Calculations on a neutral Si vacancy ($\mathrm{V_{Si}}$) (site 3 of 3) in monoclinic Si$_3$CSn$_2$ (Cm) (36-atom cell, from the pure elements) with MS2 (remark: doubtful: it includes the strain energy of another functional's geometry) yield a defect formation energy of 3.17 eV.